First-principles data

Formula & Space group & Case & Functional & Remark & Result \\
\hline
monoclinic gallium sesquioxide & - & N$_{\mathrm{O}}$, orientation-averaged, 1 × 10²⁶ m⁻³ uncharged defects, 1 unpaired electron each, on triply coordinated O sites with two tetrahedral Ga neighbors & HSE06 (partly with r2SCAN force constants) + T-matrix and Boltzmann transport & the same calculation in r2SCAN missed its lab check; leaves out scattering by the defect's spin or reorientation & LTC at 300 K with the defect modelled solely by its mass difference ΔM 16.2 W/mK; lattice thermal conductivity κ$_L$ at 300 K including only the force-constant perturbation of the defect 16.0 W/mK \\
bixbyite diindium trioxide & - & Zr$_{\mathrm{In}}$, C2 site of the In sublattice, net charge +1, 1x10^20 defects per cm^3, ignoring scattering by free electrons and holes & PBEsol (partly with r2SCAN force constants) + T-matrix and Boltzmann transport & the same calculation in r2SCAN missed its lab check on dopants that give free carriers; the defect's scattering is probably a little low & LTC at 300 K with a 20 nm boundary MFP 3.53 W/mK; LTC at 300 K with a 100 nm boundary MFP 5.94 W/mK; LTC at 300 K with a 1000 nm boundary MFP 10.0 W/mK \\
zinc-blende InAs & F-43m & Ge on As's site, charge -1, no free-carrier scattering, 1e20 defects/cm³ & PBEsol (partly with r2SCAN force constants) + T-matrix and Boltzmann transport & the same calculation in r2SCAN missed its lab check on dopants that give free carriers; the defect's scattering is probably a little low; the change in the bonds probably reaches beyond the atoms calculated; the host's gap nearly or wholly closes in this functional & lattice thermal conductivity κ$_L$ at 300 K including only the force-constant perturbation of the defect 18.3 W/mK \\
monoclinic hafnium(IV) oxide & P2$_1$/c & W$_{\mathrm{Hf}}$, charge state +2, free-carrier scattering neglected, directionally averaged & HSE06 (partly with r2SCAN force constants) + T-matrix and Boltzmann transport & the same calculation in r2SCAN missed its lab check on dopants that give free carriers; the defect's scattering is probably a little low; the change in the bonds probably reaches beyond the atoms calculated; the host's anharmonic force constants fit less well than usual & phononic thermal conductivity at 300 K with 1 × 10¹⁷ defects per cubic centimeter 13.1 W/mK; lattice thermal conductivity κ$_L$ (300 K, 1e18 defects/cm³) 13.0 W/mK; lattice thermal conductivity at 300 K for a defect concentration of 1 × 10¹⁹ cm⁻³ 12.9 W/mK; phononic thermal conductivity at 300 K with 1 × 10²⁰ defects per cubic centimeter 12.0 W/mK; lattice thermal conductivity at 300 K for a defect concentration of 1 × 10²¹ cm⁻³ 8.20 W/mK \\
carbon & Fd$\bar{3}$m & Y$_{\mathrm{C}}$, defect charge -1, carrier-phonon scattering not included & HSE06 (partly with r2SCAN force constants) + T-matrix and Boltzmann transport & the same calculation in r2SCAN missed its lab check on dopants that give free carriers; rough, as it's largely extrapolated to long waves; from a small supercell, whose images affect the defect strongly & lattice thermal conductivity at 300 K for a defect concentration of 1 × 10²¹ cm⁻³ 82.5 W/mK \\
IGZO & R3m & B$_{\mathrm{Ga}}$, ordered model, q = +2, B relaxed off-site, without phonon–carrier scattering, n$_{def}$ = 1×10²⁰ cm⁻³, isotropic average & r2SCAN + T-matrix and Boltzmann transport & this method missed its lab check on dopants that give free carriers; the defect's scattering is probably a little low; the real, disordered material conducts heat much less well & LTC at 300 K with a 20 nm boundary MFP 4.37 W/mK; LTC at 300 K with a 100 nm boundary MFP 6.88 W/mK; LTC at 300 K with a 1000 nm boundary MFP 11.0 W/mK \\
4H-carborundum & P6$_3$mc & Ba$_{\mathrm{Si}}$, polytype 4H, cubic (k) Si site, charge state -2, direction-averaged, carrier scattering of phonons omitted & PBEsol (partly with r2SCAN force constants) + T-matrix and Boltzmann transport & the same calculation in r2SCAN missed its lab check on dopants that give free carriers; the defect's scattering is probably a little low; rough, as it's largely extrapolated to long waves; from a small supercell, whose images affect the defect strongly & lattice thermal conductivity at 300 K for a defect concentration of 1 × 10²¹ cm⁻³ 33.5 W/mK \\
wurtzite AlN & P63mc & La on Al's site, neutral, 1e20 defects/cm³, averaged over directions & PBEsol (partly with r2SCAN force constants) + T-matrix and Boltzmann transport & the same calculation in r2SCAN missed its lab check; from a small supercell, whose images affect the defect strongly & LTC at 300 K with the defect modelled solely by its mass difference ΔM 122 W/mK; lattice thermal conductivity κ$_L$ at 300 K including only the force-constant perturbation of the defect 128 W/mK \\
zinc-blende GeSi & F-43m & interstitial Ni, ordered model, neutral, 1e20 defects/cm³ & PBEsol (partly with r2SCAN force constants) + T-matrix and Boltzmann transport & the same calculation in r2SCAN missed its lab check; the real, disordered material conducts heat much less well; rough, as an atom is too loosely held to be harmonic & LTC at 300 K with a 20 nm boundary MFP 7.40 W/mK; LTC at 300 K with a 100 nm boundary MFP 14.9 W/mK; LTC at 300 K with a 1000 nm boundary MFP 26.4 W/mK \\
zinc-blende aluminum monophosphide & - & O$_{\mathrm{i}}$, defect charge -2, carrier-phonon scattering not included & HSE06 (partly with r2SCAN force constants) + T-matrix and Boltzmann transport & the same calculation in r2SCAN missed its lab check on dopants that give free carriers; the defect's scattering is probably a little low & phononic thermal conductivity at 300 K with 1 × 10¹⁷ defects per cubic centimeter 105 W/mK; lattice thermal conductivity κ$_L$ (300 K, 1e18 defects/cm³) 103 W/mK; lattice thermal conductivity at 300 K for a defect concentration of 1 × 10¹⁹ cm⁻³ 90.3 W/mK; phononic thermal conductivity at 300 K with 1 × 10²⁰ defects per cubic centimeter 49.5 W/mK; lattice thermal conductivity at 300 K for a defect concentration of 1 × 10²¹ cm⁻³ 18.4 W/mK \\
cubic gallium monoarsenide & - & H$_{\mathrm{i}}$, +1 charge state, 1 × 10²⁰ defects per cm³, excluding phonon scattering by free carriers & HSE06 (partly with r2SCAN force constants) + T-matrix and Boltzmann transport & the same calculation in r2SCAN missed its lab check on dopants that give free carriers; the defect's scattering is probably a little low; from a small supercell, whose images affect the defect strongly; rough, as an atom is too loosely held to be harmonic & LTC at 300 K with a 20 nm boundary MFP 6.16 W/mK; LTC at 300 K with a 100 nm boundary MFP 12.2 W/mK; LTC at 300 K with a 1000 nm boundary MFP 20.2 W/mK \\
c-boron monoarsenide & - & Se$_{\mathrm{As}}$, +1 charge state, 1 × 10²⁰ defects per cm³, excluding phonon scattering by free carriers & r2SCAN + T-matrix and Boltzmann transport & this method missed its lab check on dopants that give free carriers & LTC at 300 K with a 20 nm boundary MFP 23.9 W/mK; LTC at 300 K with a 100 nm boundary MFP 98.3 W/mK; LTC at 300 K with a 1000 nm boundary MFP 398 W/mK \\
α-Al2O3 & R-3c & C on Al's site, neutral, 1 unpaired electron, C relaxed off the site, 1e20 defects/cm³, averaged over directions & r2SCAN + T-matrix and Boltzmann transport & this method missed its lab check; leaves out scattering by the defect's spin or reorientation & LTC at 300 K with a 20 nm boundary MFP 11.2 W/mK; LTC at 300 K with a 100 nm boundary MFP 18.4 W/mK; LTC at 300 K with a 1000 nm boundary MFP 27.6 W/mK \\
diamond-cubic germanium & Fd$\bar{3}$m & Li$_{\mathrm{i}}$, defect charge +1, carrier-phonon scattering not included & HSE06 (partly with r2SCAN force constants) + T-matrix and Boltzmann transport & the same calculation in r2SCAN missed its lab check on dopants that give free carriers & phononic thermal conductivity at 300 K with 1 × 10¹⁷ defects per cubic centimeter 66.5 W/mK; lattice thermal conductivity κ$_L$ (300 K, 1e18 defects/cm³) 66.4 W/mK; lattice thermal conductivity at 300 K for a defect concentration of 1 × 10¹⁹ cm⁻³ 65.6 W/mK; phononic thermal conductivity at 300 K with 1 × 10²⁰ defects per cubic centimeter 59.7 W/mK; lattice thermal conductivity at 300 K for a defect concentration of 1 × 10²¹ cm⁻³ 43.1 W/mK \\
β-trisilicon tetranitride & - & Mg$_{\mathrm{Si}}$, 1×10^20 uncharged defects per cm³, each with 2 unpaired electrons, mean over directions & r2SCAN + T-matrix and Boltzmann transport & this method missed its lab check; leaves out scattering by the defect's spin or reorientation; this method makes the pure crystal's conductivity far too high; the force constants are rough; sensitive to a small gap between the defect's levels & LTC at 300 K with the defect modelled solely by its mass difference ΔM 203 W/mK; lattice thermal conductivity κ$_L$ at 300 K including only the force-constant perturbation of the defect 74.9 W/mK \\
elemental silicon-I & - & Zn$_{\mathrm{i}}$, neutral charge state, defect density 1×10²⁰ cm⁻³ & PBEsol (partly with r2SCAN force constants) + T-matrix and Boltzmann transport & the same calculation in r2SCAN missed its lab check; from a small supercell, whose images affect the defect strongly & κ$_{lat}$ at 300 K with defect-induced IFC changes alone (defect mass set to zero) 103 W/mK \\
zinc-blende InP & F-43m & Au on In's site, neutral, 2 unpaired electrons & HSE06 (partly with r2SCAN force constants) + T-matrix and Boltzmann transport & the same calculation in r2SCAN missed its lab check; leaves out scattering by the defect's spin or reorientation; from a small supercell, whose images affect the defect strongly & phononic thermal conductivity at 300 K with 1 × 10¹⁷ defects per cubic centimeter 70.2 W/mK; lattice thermal conductivity κ$_L$ (300 K, 1e18 defects/cm³) 61.5 W/mK; lattice thermal conductivity at 300 K for a defect concentration of 1 × 10¹⁹ cm⁻³ 35.9 W/mK; phononic thermal conductivity at 300 K with 1 × 10²⁰ defects per cubic centimeter 12.0 W/mK \\
rutile germanium(IV) oxide & P4$_2$/mnm & C$_{\mathrm{O}}$, direction-averaged value for charge-neutral defects & PBEsol (partly with r2SCAN force constants) + T-matrix and Boltzmann transport & the same calculation in r2SCAN missed its lab check; the change in the bonds probably reaches beyond the atoms calculated & phononic thermal conductivity at 300 K with 1 × 10¹⁷ defects per cubic centimeter 44.9 W/mK; lattice thermal conductivity κ$_L$ (300 K, 1e18 defects/cm³) 44.8 W/mK; lattice thermal conductivity at 300 K for a defect concentration of 1 × 10¹⁹ cm⁻³ 44.0 W/mK; phononic thermal conductivity at 300 K with 1 × 10²⁰ defects per cubic centimeter 38.3 W/mK; lattice thermal conductivity at 300 K for a defect concentration of 1 × 10²¹ cm⁻³ 21.9 W/mK \\
B1 magnesium monoxide & - & P$_{\mathrm{i}}$, +3 charge state, 1 × 10²⁰ defects per cm³, excluding phonon scattering by free carriers & r2SCAN + T-matrix and Boltzmann transport & this method missed its lab check on dopants that give free carriers; the defect's scattering is probably a little low & κ$_{lat}$ at 300 K with defect-induced IFC changes alone (defect mass set to zero) 31.1 W/mK \\
wurtzite gallium mononitride & P6$_3$mc & Sr$_{\mathrm{Ga}}$, -1 charge state, 1 × 10²⁰ defects per cm³, excluding phonon scattering by free carriers & r2SCAN + T-matrix and Boltzmann transport & this method missed its lab check on dopants that give free carriers; the defect's scattering is probably a little low & lattice thermal conductivity perpendicular to the c axis at 300 K 99.7 W/mK; c-axis lattice thermal conductivity κ$_L$ at 300 K 97.4 W/mK \\
cubic boron nitride & - & C$_{\mathrm{B}}$, +1 charge state, 1 × 10²⁰ defects per cm³, excluding phonon scattering by free carriers & HSE06 (partly with r2SCAN force constants) + T-matrix and Boltzmann transport & the same calculation in r2SCAN missed its lab check on dopants that give free carriers; the defect's scattering is probably a little low & LTC at 300 K with a 20 nm boundary MFP 67.8 W/mK; LTC at 300 K with a 100 nm boundary MFP 215 W/mK; LTC at 300 K with a 1000 nm boundary MFP 540 W/mK \\
hexagonal indium mononitride & - & Ga$_{\mathrm{In}}$, direction-averaged value for charge-neutral defects & HSE06 (partly with r2SCAN force constants) + T-matrix and Boltzmann transport & the same calculation in r2SCAN missed its lab check & phononic thermal conductivity at 300 K with 1 × 10¹⁷ defects per cubic centimeter 132 W/mK; lattice thermal conductivity κ$_L$ (300 K, 1e18 defects/cm³) 131 W/mK; lattice thermal conductivity at 300 K for a defect concentration of 1 × 10¹⁹ cm⁻³ 119 W/mK; phononic thermal conductivity at 300 K with 1 × 10²⁰ defects per cubic centimeter 84.2 W/mK; lattice thermal conductivity at 300 K for a defect concentration of 1 × 10²¹ cm⁻³ 40.6 W/mK \\
rutile tin(IV) oxide & - & H$_{\mathrm{i}}$, charge state +1, free-carrier scattering neglected, directionally averaged & HSE06 (partly with r2SCAN force constants) + T-matrix and Boltzmann transport & the same calculation in r2SCAN missed its lab check on dopants that give free carriers; the defect's scattering is probably a little low & phononic thermal conductivity at 300 K with 1 × 10¹⁷ defects per cubic centimeter 47.7 W/mK; lattice thermal conductivity κ$_L$ (300 K, 1e18 defects/cm³) 47.7 W/mK; lattice thermal conductivity at 300 K for a defect concentration of 1 × 10¹⁹ cm⁻³ 47.1 W/mK; phononic thermal conductivity at 300 K with 1 × 10²⁰ defects per cubic centimeter 42.6 W/mK; lattice thermal conductivity at 300 K for a defect concentration of 1 × 10²¹ cm⁻³ 26.5 W/mK \\
zinc-blende ZnSe & F$\bar{4}$3m & Be$_{\mathrm{Zn}}$, neutral charge state, defect density 1×10²⁰ cm⁻³ & PBEsol (partly with r2SCAN force constants) + T-matrix and Boltzmann transport & the same calculation in r2SCAN missed its lab check; a lower structure may have been missed; this charge state may not be the stable one & LTC at 300 K with the defect modelled solely by its mass difference ΔM 16.6 W/mK; lattice thermal conductivity κ$_L$ at 300 K including only the force-constant perturbation of the defect 17.0 W/mK \\